- GaAl4P3As2 (space group Imm2), (100) face, d_slab = 5.9 Å: revPBE ionization potential 5.39 eV
- Ti3HfCN3 (space group P4/mmm): GGA-PBE electronic density of states near the Fermi level (within about 0.4 eV) 0.394 states/eV per atom
- FeNiB2 (space group Pmn21), C substituting for B (next to 2 B, 3 Fe and 4 Ni), 1 in 16: r2SCAN+rVV10 (remark: doubtful: it includes the strain energy of another functional's geometry) energy of substitution 1.58 eV
- IrCo2 (space group C2/c): GGA-PBEsol electronic density of states near the Fermi level (within about 0.2 eV) 1.345 states/eV per atom, spin polarization P close to the Fermi level 0.17 %, maximum site-projected spin moment 1.539 Bohr magnetons
- HfMoN2 (space group P-6m2), neutral nitrogen monovacancy, 36-atom supercell, referenced to the pure elements: GGA-PBEsol (remark: doubtful: it includes the strain energy of another functional's geometry) defect formation enthalpy ΔHf 1.27 eV
- Ge5SiN8 (space group Pm), neutral nitrogen monovacancy (site 2 of 8), 28-atom supercell, referenced to the pure elements: GGA-PBEsol defect formation enthalpy ΔHf 3.51 eV
- Ga3NAs2 (space group Imm2), (100) surface, 7.6 Å film: r²SCAN CBM depth below vacuum 3.98 eV
- φ-AgIn2 (space group I4/mcm), (101) face, d_slab = 8.9 Å: GGA-PBE (remark: doubtful) electronic density of states near the Fermi level (within about 0.2 eV) 0.351 states/eV per atom